Within HSE06, Sc₄Hf₄BiAs₃ (I4mm) (remark: doubtful: it includes the strain energy of another functional's geometry) is found to have an E_mix (ref. ScHfBi and ScHfAs, both P4/nmm) of 33.85 meV per atom.